First-principles data

## TiSi2 (titanium disilicide) (Fddd, orthorhombic), Vac(Si), a < b < c
r²SCAN + dilute-defect thermodynamics results
remark: not checked against measurements
effective energy of formation of the defect at low temperature, stoichiometric crystal: 2.47 eV

## Al3Nb (I4/mmm), Al vacancy, the 4d Al site, D022 structure
PBEsol + dilute-defect thermodynamics results
remark: not checked against measurements
effective energy of formation of the defect at low temperature, stoichiometric crystal: 2.27 eV

## Ni2Al3 (P-3m1, trigonal), Ni(Al), Al 1a site
PBEsol + dilute-defect thermodynamics results
remark: not checked against measurements
effective energy of formation of the defect at low temperature, stoichiometric crystal: 2.76 eV

## TaSi2 (tantalum disilicide) (P6222, hexagonal), off-center Si on Ta's site
r²SCAN + dilute-defect thermodynamics results
remark: not checked against measurements
effective energy of formation of the defect at low temperature, stoichiometric crystal: 3.37 eV

## Al2Y (Fd-3m, cubic), Vac(Al)
PBEsol + dilute-defect thermodynamics results
remark: not checked against measurements
effective energy of formation of the defect at low temperature, stoichiometric crystal: 1.72 eV

## Al3Lu (Pm-3m), Al vacancy
PBEsol + dilute-defect thermodynamics results
remark: not checked against measurements
effective energy of formation of the defect at low temperature, stoichiometric crystal: 1.35 eV

## Al3Ni (Pnma, orthorhombic), Vac(Al), crystallographic Al site with multiplicity 4 and Wyckoff letter c
PBEsol + dilute-defect thermodynamics results
remark: not checked against measurements
effective energy of formation of the defect at low temperature, stoichiometric crystal: 1.59 eV

## Zr4Al3 (P6/mmm, hexagonal), Al(i)
RPBE + dilute-defect thermodynamics results
remark: not checked against measurements; a host atom left its site as it relaxed
effective energy of formation of the defect at low temperature, stoichiometric crystal: 3.93 eV

## Ni2Si (dinickel silicide) (Pnma, orthorhombic), Si(Ni), Ni 4c site with nearest-neighbor Si at 2.32 Å
RPBE + dilute-defect thermodynamics results
remark: not checked against measurements
effective energy of formation of the defect at low temperature, stoichiometric crystal: 2.23 eV

## Os2Al3 (I4/mmm, tetragonal), Vac(Al), Al 2a site
r²SCAN + dilute-defect thermodynamics results
remark: not checked against measurements
effective energy of formation of the defect at low temperature, stoichiometric crystal: 3.99 eV

## Al3Ti (titanium trialuminide) (I4/mmm, tetragonal), Vac(Ti), Strukturbericht D0_22
PBEsol + dilute-defect thermodynamics results
remark: not checked against measurements
effective energy of formation of the defect at low temperature, stoichiometric crystal: 1.43 eV

## Al2Sc (Fd-3m, cubic), Vac(Sc)
r²SCAN + dilute-defect thermodynamics results
remark: not checked against measurements
effective energy of formation of the defect at low temperature, stoichiometric crystal: 2.00 eV

## WSi2 (I4/mmm), W vacancy
RPBE + dilute-defect thermodynamics results
remark: not checked against measurements
effective energy of formation of the defect at low temperature, stoichiometric crystal: 1.74 eV

## Al3Li (Pm-3m, cubic), Li(Al)
r²SCAN + dilute-defect thermodynamics results
remark: not checked against measurements
effective energy of formation of the defect at low temperature, stoichiometric crystal: 0.25 eV

## Al2Lu (Fd-3m, cubic), Vac(Lu)
PBEsol + dilute-defect thermodynamics results
remark: not checked against measurements
effective energy of formation of the defect at low temperature, stoichiometric crystal: 2.01 eV

## YSi (yttrium monosilicide) (Cmcm, orthorhombic), off-center Si on Y's site
PBEsol + dilute-defect thermodynamics results
remark: not checked against measurements
effective energy of formation of the defect at low temperature, stoichiometric crystal: 2.61 eV

## Cu2Al3 (P-3m1, trigonal), Cu(Al), Al 1a site
RPBE + dilute-defect thermodynamics results
remark: not checked against measurements; defects are too plentiful for the dilute model
effective energy of formation of the defect at low temperature, stoichiometric crystal: 0.20 eV

## CaSi2 (calcium disilicide) (R-3m, rhombohedral), Ca(Si), Si site, Wyckoff 6c, nearest neighbor Si, dNN = 2.43 Å
PBEsol + dilute-defect thermodynamics results
remark: not checked against measurements
effective energy of formation of the defect at low temperature, stoichiometric crystal: 4.24 eV

## Pd2Si (dipalladium silicide) (P-62m, hexagonal), Si(Pd), Pd site, Wyckoff position 3g
RPBE + dilute-defect thermodynamics results
remark: not checked against measurements; the crystal distorts easily, so it may depend on the cell; may depend on the cell's size
effective energy of formation of the defect at low temperature, stoichiometric crystal: 1.82 eV

## PdSi (palladium monosilicide) (Pnma, orthorhombic), Pd(Si)
RPBE + dilute-defect thermodynamics results
remark: not checked against measurements
effective energy of formation of the defect at low temperature, stoichiometric crystal: 1.60 eV

## Mo3Al (Pm-3n, cubic), Al(i)
RPBE + dilute-defect thermodynamics results
remark: not checked against measurements; a host atom left its site as it relaxed; may not be converged with the cell's size
effective energy of formation of the defect at low temperature, stoichiometric crystal: 6.76 eV

## Ti5Si3 (pentatitanium trisilicide) (P63/mcm, hexagonal), Si(i)
RPBE + dilute-defect thermodynamics results
remark: not checked against measurements
effective energy of formation of the defect at low temperature, stoichiometric crystal: 1.47 eV

## NbSi2 (niobium disilicide) (P6222, hexagonal), Vac(Si)
r²SCAN + dilute-defect thermodynamics results
remark: not checked against measurements
effective energy of formation of the defect at low temperature, stoichiometric crystal: 2.37 eV

## Al6Re (Cmcm, orthorhombic), Al(i)
PBEsol + dilute-defect thermodynamics results
remark: not checked against measurements; a host atom left its site as it relaxed
effective energy of formation of the defect at low temperature, stoichiometric crystal: 1.30 eV

## W5Si3 (pentatungsten trisilicide) (I4/mcm, tetragonal), Si(W), tungsten site at Wyckoff position 4b
RPBE + dilute-defect thermodynamics results
remark: not checked against measurements
effective energy of formation of the defect at low temperature, stoichiometric crystal: 1.51 eV

## NiAl (nickel monoaluminide) (Pm-3m, cubic), Ni(i)
PBEsol + dilute-defect thermodynamics results
remark: not checked against measurements; a host atom left its site as it relaxed; may not be converged with the cell's size
effective energy of formation of the defect at low temperature, stoichiometric crystal: 4.10 eV

## Zr2Si (dizirconium silicide) (I4/mcm, tetragonal), Zr(Si)
RPBE + dilute-defect thermodynamics results
remark: not checked against measurements
effective energy of formation of the defect at low temperature, stoichiometric crystal: 3.20 eV

## NiSi2 (nickel disilicide) (Fm-3m, cubic), Ni(i)
r²SCAN + dilute-defect thermodynamics results
remark: not checked against measurements; the real crystal may never be dilute in its defects
effective energy of formation of the defect at low temperature, stoichiometric crystal: 2.87 eV

## RuAl (ruthenium monoaluminide) (Pm-3m, cubic), Al(Ru)
PBEsol + dilute-defect thermodynamics results
remark: not checked against measurements
effective energy of formation of the defect at low temperature, stoichiometric crystal: 1.14 eV

## Al2Ti (Cmmm, orthorhombic), Al(i), a < b setting
r²SCAN + dilute-defect thermodynamics results
remark: not checked against measurements; a host atom left its site as it relaxed
effective energy of formation of the defect at low temperature, stoichiometric crystal: 3.83 eV

## OsSi (Pm-3m), Os vacancy
r²SCAN + dilute-defect thermodynamics results
remark: not checked against measurements
effective energy of formation of the defect at low temperature, stoichiometric crystal: 0.80 eV

## Pt2Al3 (P-3m1, trigonal), Al(Pt)
PBEsol + dilute-defect thermodynamics results
remark: not checked against measurements
effective energy of formation of the defect at low temperature, stoichiometric crystal: 1.69 eV